Formula & Symmetry & System & experiment & Functional & Remark & Result \\
\hline
CuS$_{3}$Sb & R$\bar{3}$ & - & - & HSE06 + spin-orbit coupling & - & thermoelectric power of the undoped crystal parallel to the a axis at 600 K -300 μV K⁻¹; thermoelectric power of the undoped crystal parallel to the a axis at 900 K -111 μV K⁻¹; intrinsic c-axis thermopower at 600 K -730 μV K⁻¹; intrinsic c-axis thermopower at 900 K -506 μV K⁻¹ \\
NiPtO4 & Cmmm & at 300 K & - & r2SCAN+U & - & lattice thermal conductivity along the a axis within a single 100 nm grain 16 W/(m·K); intragranular κ$_{lat}$ along the b axis (grain size 100 nm) 8.1 W/(m·K); lattice thermal conductivity along the c axis within a single 100 nm grain 50 W/(m·K) \\
O$_{7}$Rb$_{6}$Si$_{2}$ & P2$_{1}$/c & - & - & DFT (r2SCAN) & - & strongest IR peak position 901 cm⁻¹; integrated IR intensity (strongest peak) 1293 km/mol; total infrared absorption intensity 6631 km/mol; ω$_{LO}$,max 969 cm⁻¹ \\
ordered GaSb$_{0.75}$As$_{0.25}$ & I$\bar{4}$2m & - & GaSb0.75As0.25 (alloy, F-43m): band gap = 0.68 eV (polycrystal, 300 K, optical) & DFT (r2SCAN) & - & electronic band gap at room temperature from the r2SCAN+rVV10 functional 0.40 eV \\
La2Ti4O11 & C2/c & electrons & - & HSE06 + spin-orbit coupling & The electrons are so heavy that they may hop rather than move in bands, which the calculation assumes & 900 K Seebeck coefficient when doped to 1e+18 carriers per cubic centimeter -800 μV K⁻¹; 900 K Seebeck coefficient when doped to 1e+19 carriers per cubic centimeter -602 μV K⁻¹; 900 K Seebeck coefficient when doped to 1e+20 carriers per cubic centimeter -404 μV K⁻¹; 900 K Seebeck coefficient when doped to 1e+21 carriers per cubic centimeter -204 μV K⁻¹ \\
BiGaS$_{5}$Sr$_{2}$ & Cmc2$_{1}$ & - & - & r2SCAN+rVV10 and r2SCAN & - & elastic modulus c$_{44}$ 22.1 GPa; elastic modulus c$_{55}$ 42.0 GPa; elastic modulus c$_{66}$ 30.7 GPa \\
AgF$_{6}$Ta & P4$_{2}$/mcm & hole carriers & - & r2SCAN + spin-orbit coupling & The holes are so heavy that they may hop rather than move in bands, which the calculation assumes & peak relaxation-time-normalized power factor at room temperature 9.8 ×10¹⁰ W/(m K² s); peak relaxation-time-normalized power factor at 600 K 7.9 ×10¹⁰ W/(m K² s); peak relaxation-time-normalized power factor at 900 K 6.2 ×10¹⁰ W/(m K² s) \\
GeNa$_{2}$O$_{3}$ & Cmc2$_{1}$ & free carriers (electrons) & - & HSE06 + spin-orbit coupling & - & peak relaxation-time-normalized power factor at room temperature 2.7 ×10¹⁰ W/(m K² s); peak relaxation-time-normalized power factor at 600 K 7.6 ×10¹⁰ W/(m K² s); peak relaxation-time-normalized power factor at 900 K 14 ×10¹⁰ W/(m K² s) \\